Calculated properties

We ran BEEF-vdW on Pt3Au2Ga2 (R-3m) and found that its heat of formation is -0.31 eV per atom.

When rhombohedral Y2ScRu9 (R-3m) is calculated with PBEsol, the magnetic moment per atom is 0.02 μ_B/atom.

When monoclinic Nb3VAs4Te4 (C2) (at a pressure of 2 GPa) is calculated with HSE06, the calculated energy band gap is 0.00 eV.

When orthorhombic Ni2SbAsO8 (Imm2) is calculated with HSE06, the highest spin moment of any atom is 1.086 Bohr magnetons.

We ran CHGNet 0.3.0 (machine-learned potential) on monoclinic Mg2CdZnS4 (Cm) and found that its cell volume per atom is 23.1 Å^3/atom.

When monoclinic Nb2MnTe4 (C2/m) (collinear up-up-down state) is calculated with HSE06, the calculated energy band gap is 0.00 eV.

We ran GW (G0W0 from PBEsol) on triclinic C14H6Br2O2 (P-1) and found that its calculated energy band gap is 3.00 eV.

We ran PBEsol on cubic K2GeF6 and found that its Debye temperature from elastic constants is 225.5 K.